* TiCuAl [I4mm], Au substituting for Cu, 1 in 9: MS-PBEl (remark: doubtful: it includes the strain energy of another functional's geometry) ΔE_sub -0.64 eV
* PdAl5 [I4/mcm], Sn substituting for Al (9-fold site), 1 in 40: r²SCAN ΔE_sub 0.52 eV